Computed values

Crystal & Space group & Case & Theory & Defect formation enthalpy ΔHf [eV] \\
\hline
TiCu3S4 & I-42m & neutral copper vacancy defect (site 1 of 2), 32-atom cell, μi = μi(pure element) & GGA-PBEsol & 1.4 \\